Calculated properties

crystal; symmetry; method; mass density [g/cc]; mean nearest-neighbor separation [Å]; unit cell dimension a [Å]; b-axis lattice constant [Å]; lattice parameter c [Å]; mean bond length at the V site for 12-fold coordination [Å]
Pt₁₂Ta₃V; Fmm2, #42; DFT-r2SCAN; 19.77; 2.751; 9.113; 11.11; 9.740; 2.776